Calculations on CoAg (P-6m2) (-1.2% uniaxial strain along [1-100]) with SevenNet-0 (machine-learned potential) yield a volume of 14.5 Å³ per atom.

Calculations on Hf2ZrTiS8 (P2/m) with GGA-PBE yield a calculated band gap of 0.36 eV.

Calculations on SnSi7C8 (P3m1) with revPBE yield an electron effective mass of 0.38 electron masses.

Calculations on HfZrTi2O8 (C222) (-1% biaxial strain in the (100) plane) with CHGNet 0.3.0 (machine-learned potential) yield an energy relative to the unstrained cell of 1.207 meV/atom and a mean in-plane stress, positive in tension of -1.448 GPa.